Computed values

- BaAgNiAl$_5$ (#12): MACE-MPA-0 (machine-learned potential) atomic volume 19.7 Å3/atom
- CsGeBiI$_6$ (#149): DFT (r2SCAN) atomic volume 51.5 Å3/atom
- CdTiN2 (I-42d): DFT-PBEsol mass density 5.720 g/cc, nearest-neighbor distance averaged over all atoms 2.001 angstrom, lattice constant a 4.877 angstrom, cell length c 9.191 angstrom, mean distance between the cadmium site and the 4 closest atoms 2.252 angstrom
- BaPtNiAl$_5$ (#44): DFT (r2SCAN) atomic volume 19.2 Å3/atom
- Na$_2$HgSiSSe$_3$ (#8): DFT (r2SCAN) E$_f$ -0.81 eV/atom
- P (#67): HSE06+D3(BJ) theoretical band gap E$_g$ 0.00 eV; vs measured: P (bulk phosphorene (black phosphorus)): band gap = 0.3 eV (298 K, bulk)
- Zn$_2$SnSiP$_4$ (#82): DFT (r2SCAN) bulk modulus 82 GPa
- HfGeSi$_2$O$_8$ (#143): DFT-PBEsol electron band mass 0.65 mₑ
- Ba$_3$Zn$_2$Pb$_2$Si$_2$ (#8): hybrid DFT (HSE06) E$_f$ -0.43 eV/atom
- SrPbW$_2$Se$_8$ (#82): hybrid DFT (HSE06) (remark: doubtful: two programs disagree under PBEsol) electron band mass 1.44 mₑ
- V6NiP (P3): DFT-PBEsol atomic volume 12.1 Å3/atom
- NaSrCoH$_6$ (#216): vdW-DF-C09 atomic volume 10.3 Å3/atom
- Ag5PO4F2 (Amm2), +1.5% uniaxial strain along [100]: DFT (r2SCAN) strain energy per atom 0.627 meV/atom, uniaxial stress (+ tensile, − compressive) 0.961 GPa
- CaLaGaPb (#38): hybrid DFT (HSE06) atomic volume 30.3 Å3/atom
- Cu$_4$Zr$_2$Te$_5$S (#8): hybrid DFT (HSE06) lattice constant a 20.06 angstrom, b lattice parameter 4.056 angstrom, cell length c 7.304 angstrom, mass density 6.239 g/cc, nearest-neighbor distance averaged over all atoms 2.550 angstrom, conventional-cell β 97.72 deg
- Sr$_2$YScCu$_4$Zn$_4$ (#12): hybrid DFT (HSE06) E$_f$ -0.22 eV/atom
- SrFe$_2$Se$_6$ (#162): DFT (LDA) (remark: doubtful: the cell's symmetry or starting geometry may have kept it from a lower structure) density of electronic states g(E) within roughly 0.2 eV on either side of the Fermi level 0.787 states/eV per atom, spin polarization near the Fermi level -2.48 %, largest atomic spin magnetic moment 0.483 μB
- MgCd$_3$Se$_3$Te (#156): HLE16 hole conductivity effective mass (directional harmonic mean) 0.502 mₑ
- PtAgCuAl (Pmmm), +2.25% shear strain between [010] and [100]: DFT (LDA) density of electronic states g(E) within roughly 0.2 eV on either side of the Fermi level 0.367 states/eV per atom, mean Fermi velocity ⟨v$_F$⟩ 7.076 10⁵ m/s, strain energy per atom 2.420 meV/atom, shear stress 2.411 GPa
- Sc$_3$Ag$_2$Hg (#123): PET-OMat-S (machine-learned potential) (remark: without LO-TO splitting) top zone-centre optical mode 193 cm^-1
- TiZr3S4Se4 (P3m1): rVV10 minimum optical phonon frequency ω$_{min}$ at the Γ point (imaginary modes negative) 11.70 cm^-1
- CuAlTiSe$_4$ (#82): hybrid DFT (HSE06) energy at which optical absorption first reaches 10 per micrometre 2.458 eV, R at 589 nm 27.03 %, refractive index at a wavelength of 589 nm 3.166, imaginary part of the refractive index at 589 nm 0.001, refractive index at a wavelength of 193 nm 2.228, imaginary part of the refractive index at 193 nm 1.571
- ZnTaVO$_6$ (#8): hybrid DFT (HSE06) E$_f$ -2.40 eV/atom
- TlCrIO$_6$ (#5), spins up-up-down: PBEsol+U magnetic moment 0.07 μ_B/atom